[r2SCAN] cubic GaAs (F-43m), pure shear stress on the (110) plane in the [001] direction (remark: on a k-mesh that may miss the band edges): calculated band gap (at 0% shear strain) = 0.91 eV, calculated band gap (at 1.4% shear strain) = 0.85 eV, calculated band gap (at 3.5% shear strain) = 0.75 eV, calculated band gap (at 7% shear strain) = 0.54 eV, calculated band gap (at 10.5% shear strain) = 0.24 eV, calculated band gap (at 14% shear strain) = 0.00 eV
[HSE06] Σ19 (532)[-111] symmetric tilt grain boundary in diamond-cubic Si (remark: from thin grains and few k-points, so it can be tenths of an eV off): calculated band gap = 1.46 eV, highest occupied level relative to the bulk valence band maximum = -0.11 eV, lowest empty level relative to the bulk conduction band minimum = 0.22 eV